| formula | space group | case | functional | result |
|---|---|---|---|---|
| Cs2K4HgS3 | R3m | gap: HSE06, wavelength: 589, thickness: 500 | r2SCAN+rVV10 with independent particles and HSE06's gap, at long wavelengths | long-wave refractive index by independent particles 1.93; long-wave birefringence by independent particles 0.086 |
| WY2SiO8 | I-4, tetragonal | - | HSE | calculated band gap 4.51 eV |